Calculated properties

1. CuGaSnSe4 (I-4, No. 82): r²SCAN+rVV10 hole effective mass mh* in the (001) plane 0.83 m₀, hole effective mass along the c axis 0.85 m₀
2. BiC3N3H6S6 (P-1, No. 2): r²SCAN+rVV10 hole mass along an axis tilted 16° from [110] 3.6 m₀, m* of holes at 26° from the normal to (100) 4.9 m₀, effective mass of holes at 17° to the ab-plane normal 13 m₀
3. ZnZr(SO4)3 (R3c, No. 161): r2SCAN hole effective mass mh* in the (001) plane 8.7 m₀, hole effective mass along the c axis 5.1 m₀
4. K2MgCdSb2 (P-4m2, No. 115): r²SCAN+rVV10 hole effective mass mh* in the (001) plane 0.31 m₀